Computed values

compound; space group; system; method; result
In2GaAs3; Imm2; +2% biaxial strain in the (001) plane, other dimensions held; SevenNet-l3i5 (machine-learned potential); "energy relative to the unstrained structure 7.593 meV per atom; average in-plane normal stress (+ tensile, − compressive) 2.101 GPa"
ordered CoGe0.25Si0.75; R3, #146; +0.75% shear deformation between [0001] and [11-20]; DFT (PBEsol); "energy relative to the unstrained structure 0.221 meV per atom; τ_shear 0.863 GPa"